compound	space group	functional	bulk modulus [GPa]
HfZr3O6S2	No. 54	DFT (r2SCAN)	185